Calculated properties

[r2SCAN] non-crystalline In-Zn oxide of metal composition In:Zn = 1:5, Zn atom (bonded to 4 O; 3.52 Å from the defect) at an O vacancy holding two H (charge 0; as two H on metals; the missing O was bonded to 2 In and 2 Zn; nearest metals Zn at 2.1 Å, Zn at 2.1 Å, In at 2.2 Å, In at 2.8 Å and Zn at 3.2 Å) (remark: not checked against measurements; a learned potential made the glass; with the core hole its sign may differ): Zn 1s XPS binding energy shift (initial-state approximation) referenced to the mean of all Zn sites in the defect-free film = -0.03 eV, change in the atom's initial-state Zn 1s binding energy on introducing the defect = -0.21 eV
[r2SCAN] amorphous InGaZnO_x (In/Ga/Zn molar ratio 2/1/3), Zn atom (bonded to 4 O; to 5 O without the defect; 3.64 Å from the defect) at interstitial H (charge -1; as H on metal; nearest metals Zn at 1.7 Å, Zn at 1.8 Å, Zn at 1.9 Å, Ga at 3.5 Å and In at 3.5 Å) (remark: not checked against measurements; a learned potential made the glass; usually not the lowest form at this charge; includes a lasting rearrangement of the glass; without the cell's charged background, about 0.2 eV higher per unit of positive charge; with the core hole its sign may differ): Zn 1s XPS binding energy shift (initial-state approximation) referenced to the mean of all Zn sites in the defect-free film = 0.01 eV, change in the atom's initial-state Zn 1s binding energy on introducing the defect = 0.10 eV
[r2SCAN] non-crystalline In-Zn oxide of metal composition In:Zn = 1:2, Zn atom (bonded to 4 O; 3.69 Å from the defect) at an O vacancy (charge +2; the missing O was bonded to 2 In and 2 Zn; nearest metals Zn at 2.3 Å, Zn at 2.3 Å, In at 2.7 Å, In at 3.0 Å and Zn at 3.0 Å) (remark: not checked against measurements; a learned potential made the glass; without the cell's charged background, about 0.2 eV higher per unit of positive charge; with the core hole its sign may differ): Zn 1s XPS binding energy shift (initial-state approximation) referenced to the mean of all Zn sites in the defect-free film = 0.14 eV, change in the atom's initial-state Zn 1s binding energy on introducing the defect = 0.06 eV
[r2SCAN] non-crystalline Ga-Zn oxide of metal composition Ga:Zn = 1:1, Zn atom (with a share of the trapped electrons; neighbours O at 1.90 and 2.01 Å; nearest metal Zn at 2.38 Å; 1.88 Å from the defect) at an O vacancy (charge 0; the missing O was bonded to 4 Zn; nearest metals Zn at 1.8 Å, Zn at 1.8 Å, Zn at 1.9 Å, Zn at 3.0 Å and Ga at 3.3 Å) (remark: not checked against measurements; a learned potential made the glass; with the core hole its sign may differ): Zn 1s XPS binding energy shift (initial-state approximation) referenced to the mean of all Zn sites in the defect-free film = 0.93 eV, change in the atom's initial-state Zn 1s binding energy on introducing the defect = 0.55 eV